compound	space group	system	functional	remark	result
3C-SiC	F-43m, cubic	Cu_Si, net spin 3 μB at charge 0 and 2 μB at charge -1	DD-r2SCAN	the spin is unsure; such values missed their lab check	emission width at 0 K (hole capture at charge -1) 0.32 eV
monoclinic HfO2	P21/c	Mg on Hf's site next to Ti on Hf's site, net spin 0 μB at charge -2 and 1 μB at charge -3	DD-r2SCAN	the pair isn't bound at some charges; the host also self-traps holes; such values missed their lab check	emission width at 0 K (hole capture at charge -3) 0.58 eV